At the r²SCAN+rVV10 level, the (0001) surface of Sb3Se4 (R-3m) (ending in Se over Sb) shows a work function of 4.60 eV.